Calculated properties

At the DFT (LDA) level, Cu2Ge3O8 (C2/m) (remark: not the ground state) shows a net spin moment of 0.15 μB/atom. At the DFT-HSE06 level, Sr3Ag8Sn (Cm) shows an average DOS within approximately ±0.4 eV of the Fermi level of 0.339 states/eV per atom. At the SevenNet-l3i5 (machine-learned potential) level, a neutral F vacancy (VF) (site 1 of 3) in monoclinic Na3AlF6 (P2_1/c) (40-atom cell, chemical potentials of the pure elements) shows an E_f of 5.16 eV. According to PET-OMAD-S (machine-learned potential), monoclinic Hg2Mg2Zn2SSe5 (Cm) has an isotropic aggregate V_S of 1.749 km s⁻¹ and a Debye temperature (elastic) of 200.2 K. According to DFT-PBEsol, a Ge-on-As substitution (GeAs) (site 4 of 7) in trigonal In6Al2As7Sb (P3m1) (14.3% Ge doping) has a calculated energy of the lowest unoccupied state relative to the highest occupied state of 0.000 eV. At the DFT-HSE06 level, the tetragonal BaSr(1 1 0) surface (I4_1/amd) (10.1 Å thick layer) shows an average DOS within approximately ±0.2 eV of the Fermi level of 0.883 states/eV per atom. At the DFT-PBEsol level, the cubic MgRuRhSi(1 1 0) surface (F-43m) (6.3 Å thick layer) shows an electron work function of 4.37 eV. According to DFT-r2SCAN, orthorhombic MgRuAs (Pnma) has a unit-cell parameter a of 6.633 Å, a cell length b of 4.064 Å and a c-axis lattice parameter of 7.169 Å.